Simulation summary

crystal; symmetry; system; theory; result
rhombohedral ordered AlP0.6Sb0.4; #160; -; PET-OMAD-S (machine-learned potential); volume 23.6 Å³ per atom
trigonal GaAl3AsBi3; #156; -; LDA; bulk modulus 51 GPa
rhombohedral LiAuH2; #166; uniaxial strain ∥ [0001]: +3%; r²SCAN; "lattice constant a 3.185 Å; lattice constant c 14.73 Å; density 7.926 g/cm³; mean distance to the nearest neighbour 1.740 Å; shortest distance from H to its first shell of neighbours 1.651 Å; longest distance from H to its first shell of neighbours 1.651 Å"
tetragonal MgLaAg2Al; #119; -; r²SCAN; bulk modulus 68 GPa